With r2SCAN+SOC, we obtain for Cu$_{2}$HfSe$_{4}$Zn (I$\bar{4}$2m) (remark: doubtful) an average electron effective mass of 0.58 m₀.

Calculations on stannite Cu$_{2}$S$_{4}$SiZn with r2SCAN+SOC yield an average electron effective mass of 0.24 m₀.

Calculations on Tl2CdGeS4 (I-42m) with LDA yield an average electron effective mass of 0.42 m₀.

Calculations on Mg$_{3}$Sn$_{2}$Te$_{5}$ (C2/m) with r²SCAN yield an average electron effective mass of 0.25 m₀.

With r²SCAN, we obtain for BaCd$_{2}$S$_{3}$ (Immm) an average electron effective mass of 0.18 m₀.

With mBEEF, we obtain for O$_{4}$SiTi (F$\bar{4}$3m) an average electron effective mass of 3.48 m₀.

Calculations on HfIn$_{2}$O$_{5}$ (Cmcm) with PBEsol yield an average electron effective mass of 0.32 m₀.

With PBEsol, we obtain for C$_{3}$N$_{6}$Sc$_{2}$ (C2/m) an average electron effective mass of 0.81 m₀.

Calculations on Li2CdI4 (P-42m) with TASK yield an average electron effective mass of 0.43 m₀.

With PBEsol, we obtain for K3Tl2InI6 (Cm) an average electron effective mass of 0.34 m₀.

Calculations on AlGa$_{5}$N$_{6}$ (R3) with mBJ yield an average electron effective mass of 0.26 m₀.

Calculations on Hg$_{3}$Pb$_{2}$Te$_{5}$ (I$\bar{4}$m2) with LDA yield an average electron effective mass of 0.40 m₀.

With r²SCAN, we obtain for Mg4ZnS4Te (Imm2) an average electron effective mass of 0.28 m₀.

Calculations on Br$_{3}$FrMn (P6$_{3}$/mmc) with r²SCAN (remark: not the ground state) yield an average electron effective mass of 1.51 m₀.

With r²SCAN, we obtain for AgAuRb$_{2}$Se$_{2}$ (C2/m) an average electron effective mass of 0.36 m₀.

With PBEsol, we obtain for AgKMgTe$_{2}$ (I$\bar{4}$m2) an average electron effective mass of 0.16 m₀.

Calculations on Ge$_{2}$Pb$_{3}$Se$_{2}$Te$_{3}$ (Imm2) with PBEsol (remark: doubtful: the gap is so narrow that the bands may be inverted) yield an average electron effective mass of 0.12 m₀.

With WC, we obtain for ordered Al$_{2}$Si$_{0.5}$Ge$_{1.5}$O$_{7}$ (R$\bar{3}$m) an average electron effective mass of 0.31 m₀.

Calculations on AgCdCuSiTe$_{4}$ (I$\bar{4}$) with r²SCAN yield an average electron effective mass of 0.08 m₀.

Calculations on HfN$_{2}$Zn (I4$_{1}$/amd) with mBJ yield an average electron effective mass of 0.44 m₀.

Calculations on Ba2CaSe3 (P-3m1) with r²SCAN yield an average electron effective mass of 0.42 m₀.

With LDA, we obtain for Al$_{4}$CO$_{4}$ (I$\bar{4}$) an average electron effective mass of 0.36 m₀.

Calculations on AlO$_{6}$Sr$_{2}$V (Fm$\bar{3}$m) with HLE16 (remark: doubtful) yield an average electron effective mass of 1.53 m₀.

With r²SCAN, we obtain for CoF$_{6}$Mn (R$\bar{3}$) (remark: not the ground state) an average electron effective mass of 3.52 m₀.